First-principles data

- IrPr2Pt3 in R-3m: r2SCAN Pt d-orbital contribution to N(EF) 0.50 per eV per Pt atom
- ZrO2 in P4/n: r2SCAN net magnetization 0.00 μ_B/atom
- La2O9Tc3 in P-3c1: r²SCANh net magnetization 0.00 μ_B/atom
- BaCO3 in P-62m: r2SCAN shear modulus of elasticity 32 GPa, E-modulus 83 GPa